[DFT (r2SCAN)] AlCo2Mn2Ti2Ge [P-4m2, tetragonal] (remark: doubtful): E_f = -0.3 eV per atom
[hybrid DFT (HSE06)] Pb4SnS4Te [I4mm]: calculated bandgap = 0.9 eV
[DFT (r2SCAN)] Co2RhTa [P4/mmm, tetragonal], -2% biaxial strain in the (100) plane: DOS near EF (about ±0.2 eV) = 0.688 states/eV per atom, mean carrier speed at the Fermi energy = 3.420 10⁵ m/s, ΔE vs. the undeformed cell = 14.62 meV per atom, mean in-plane stress σ∥ (positive = tensile) = -9.246 GPa
[HISS] RhCa2 [I4/mmm, tetragonal]: DOS near EF (about ±0.2 eV) = 0.375 states/eV per atom, ΔE relative to Fm-3m = -112.4 meV per atom
[DFT (PBEsol)] lanthanum yttrium oxide [Pm-3m, cubic]: median optical transition energy = 5.784 eV
[DFT (PBEsol)] CdAl3La4 [C2/m, monoclinic]: volume = 26 Å3/atom
[DFT (r2SCAN)] BeHg4Se5 [I-4], +0.8% biaxial strain in the (100) plane: volume = 27 Å3/atom
[DFT (PBEsol)] MnK2GeF6 [R-3, rhombohedral], +2% biaxial strain in the (0001) plane: largest atomic spin magnetic moment = 4.509 μB, ΔE vs. the undeformed cell = 3.157 meV per atom, mean in-plane stress σ∥ (positive = tensile) = 1.895 GPa
[hybrid DFT (HSE06)] PtS2F2 [C2/m, monoclinic] (remark: doubtful: it includes the strain energy of another functional's geometry): E_f = -0.4 eV per atom
[DFT (PBEsol)] HoSH [P-6m2, hexagonal], on the lattice of HoSeH: avg. NN distance rNN = 2.420 Å, average distance from the S site to its 12 nearest neighbors = 2.902 Å
[PBE0] Cd2Ag2ScLaSb4 [P3m1, trigonal]: calculated bandgap = 1.1 eV
[HSE06+BSE] Na2AlF5 [Immm]: lowest direct exciton binding energy = 2.090 eV, optical gap (lowest bright exciton) = 7.057 eV, refractive index at λ = 589 nm from the Bethe–Salpeter equation = 1.364